Computed values

formula  symmetry  system  theory  remark  result
rhombohedral Na3LaCl6  R-3  -  SevenNet-0+D3(BJ) (machine-learned potential)  -  ΔHf -2.20 eV per atom
tetragonal Ag2LiPO4  I-4  -  DFT-PBEsol  -  ΔHf -1.55 eV per atom
orthorhombic ScZr4In  Cmmm  (010)-oriented surface, 14.1 Å slab  HISS  -  workfunction 3.94 eV
monoclinic ordered Mg0.5Zn0.5O  C2/m  -  DFT-r2SCAN  -  a-axis length 9.939 Å; cell parameter along the b axis 2.997 Å; c 8.471 Å
monoclinic ZrSn2S4Se2  C2/m  isolated sheet, 2-layer slab  r2SCAN+rVV10  -  electron effective mass m* 0.80 m₀
cubic LaScGa2  Fm-3m  (110)-oriented surface, 5.0 Å slab  DFT-HSE06  -  DOS near EF (about ±0.2 eV) 1.012 states/eV per atom
Cd2Zn2S3Se  R3m  (11-20) surface, 10.0 Å film  DFT-r2SCAN  -  IP 6.11 eV
La6Co2Pd  -  (11-20) film, about 14 Å thick ({10-10} on the underlying hexagonal axes), with Y for the outermost La  DFT-PBEsol  -  workfunction 2.89 eV
ordered Cd0.6Zn0.4S  -  slab cut parallel to the (100) plane, film thickness ~8 Å, {110}-oriented with respect to the parent cubic axes, Te in place of the outermost S  SCAN+rVV10  -  electron affinity 3.54 eV
FePtNi4  P2/m  -  DFT-HSE06  -  atomic volume 12.1 Å³/atom
La2CuO4  Cmce  Cd substituting for La, 1 in 8  DFT (LDA)  -  DOS near EF (about ±0.4 eV) 0.176 states/eV per atom
BaSrIrGa  R3m  (11-20) surface, 6.5 Å film  DFT-r2SCAN  -  workfunction 2.61 eV
CsH  P-6m2  neutral Li interstitial, 36-atom cell, Cs-rich  DFT (LDA)  doubtful: it includes the strain energy of another functional's geometry  formation enthalpy 0.56 eV
triclinic LiZnBO3  P-1  substitutional Ga on the B site (Ga_{B}) (site 2 of 2), 1 out of 8  MACE-MPA-0 (machine-learned potential)  -  substitution energy E_sub 2.62 eV
La2YSc  R3m  (11-20) surface, 3.5 Å film  BEEF-vdW  -  workfunction 2.92 eV
B4P2AsSb  R3m  (11-20) surface, 6.7 Å film  DFT-HSE06  -  electron affinity 4.57 eV
NbRh2Al  P4/mmm  neutral Al vacancy, 32-atom cell  DFT (LDA)  -  DOS near EF (about ±0.4 eV) 0.654 states/eV per atom
RbLiSe  P4/nmm  -  DFT-r2SCAN  -  theoretical largest spacing between adjacent energy levels near the Fermi level 3.117 eV; theoretical energy separation between the highest filled and lowest empty states 3.117 eV
monoclinic HfO2  P2_1/c  substitutional Mg on the Hf site (Mg_{Hf}), 1 out of 8  PBEsol+SOC  -  total spin magnetic moment of the cell 1.999 Bohr magnetons; maximum atom-resolved spin moment 0.437 Bohr magnetons; largest orbital moment magnitude on any atom 0.001 Bohr magnetons
hexagonal NiCu  P6_3/mmc  (10-10)-oriented surface, 8.6 Å slab  DFT-PBEsol  -  net spin moment 0.16 μ_B/atom
tetragonal Rb2NiBr4Cl2  I4/mmm  (101)-oriented surface, 5.8 Å slab  SG4  -  theoretical electronic band gap 0.42 eV
In2Ga2P3As  -  slab cut parallel to the (11-20) plane, around 10 Å in thickness, indices relative to the ordered structure's axes, outermost As exchanged for Sb  HISS  -  IP 5.62 eV
zinc-blende InAs  F-43m  substitutional B on the In site (B_{In}), x_B = 3.7%  rMS-RPBEl  -  theoretical energy separation between the highest filled and lowest empty states 0.000 eV
tetragonal Mg3Sc4Al  P4/mmm  -  DFT-r2SCAN  -  DOS near EF (about ±0.2 eV) 0.864 states/eV per atom
triclinic Mn2As2Se5S3  P1  -  rev-vdW-DF2  -  atomic volume 20.8 Å³/atom
cubic ScCoCuIn  F-43m  -  DFT-HSE06  doubtful  net spin moment 0.44 μ_B/atom
Li2OsCl6  R-3  sheet, 1 layer  DFT-HSE06  -  maximum atom-resolved spin moment 1.426 Bohr magnetons
tetragonal Zr4Al  I4/m  (110)-oriented surface, 5.0 Å slab  vdW-DF3-opt1  doubtful: it includes the strain energy of another functional's geometry  surface energy per unit area 2.04 J m-2
HfPt4S2Se8  P-3m1  -  r2SCAN+D3(BJ)  -  a-axis length 3.688 Å; c 27.40 Å
hexagonal BaAuSn  P-6m2  (11-20)-oriented surface, 7.3 Å slab  DFT-PBEsol  -  DOS near EF (about ±0.2 eV) 0.674 states/eV per atom
monoclinic Ca2LaAlN  P2/m  substitutional Zn on the Al site (Zn_{Al}), 1 out of 6  r2SCAN+rVV10  -  DOS near EF (about ±0.4 eV) 0.718 states/eV per atom
triclinic La6CN2  P-1  (110)-oriented surface, 9.2 Å slab  OFR2  -  DOS near EF (about ±0.2 eV) 0.979 states/eV per atom